First-principles data

r²SCAN+rVV10 predicts that a single Cr adatom on bare TiN(100) (remark: the program warned about an electronic state) has a nearest-neighbor N distance at the saddle point of the minimum-barrier hop of 2.54 Å, a h_TS of the easiest hop (zero at the clean surface's outermost atom) of 2.11 Å, a q_Bader(TS), lowest-barrier hop of 0.18 e and an abs(m_s) of the adatom from Hirshfeld partitioning, saddle point of the lowest-barrier hop of 5.10 μB.